DFT results

[MACE-MPA-0+D3(BJ) (machine-learned potential)] monoclinic Cd4AlZn7S12 in Cm, monoclinic, closely spaced impurity pair: E_int of the pair (< 0 for attraction) = 0.507 eV
[PET-OMAD-S (machine-learned potential)] triclinic Mg10Zn2Sc in P-1, triclinic, pair in the far arrangement: E_int of the pair (< 0 for attraction) = -0.061 eV
[DFT (LDA)] triclinic NbSi7N8O4 in P1, triclinic, pair in the far arrangement (remark: doubtful: it includes the strain energy of another functional's geometry): E_int of the pair (< 0 for attraction) = -0.453 eV
[AM05] triclinic B24C5As in P1, triclinic, closely spaced impurity pair (remark: doubtful: it includes the strain energy of another functional's geometry): E_int of the pair (< 0 for attraction) = 0.456 eV